DFT results

formula, space group, theory, DOS(EF) [per eV per atom]
La3Ni4Cu2, "C2/m, #12", DFT (r2SCAN), 0.64